First-principles data

Compound; Case; Theory; Remark; Initial-state C 1s core-level binding energy shift relative to the pristine crystal, averaged over 2 atoms at 2.6 Å from the defect center (lower value of 2 inequivalent site types at that distance) [eV]; C 1s BE(defective) − BE(pristine), initial state only, single atom, higher-valued of 2 kinds of site at 2.6 Å from the defect centre [eV]; Initial-state C 1s BE shift vs. the perfect crystal (avg. of 2 atoms, 3.2 Å from defect center) [eV]; Initial-state C 1s BE shift vs. the perfect crystal (avg. of 2 atoms, 3.6 Å from defect center) [eV]; Initial-state C 1s BE shift vs. the perfect crystal (avg. of 2 atoms, 3.8 Å from defect center) [eV]
4H-CSi; nitrogen–magnesium complex (NC–MgSi), 4H phase, q = -1, Si and C lattice sites with 4 Si–C distances of 1.88–1.89 Å and 4 C–Si distances of 1.88–1.90 Å, respectively; r2SCAN; such values missed their lab check; -1.62; -1.52; -0.18; -0.17; -0.24